DFT results

ordered Sn0.4Si0.1Ge0.5 in No. 44 by GFN1-xTB (tight binding) → energy relative to the composition-weighted average of Sn2Si3 and Sn2Ge3 in their Imm2 forms -47.26 meV atom⁻¹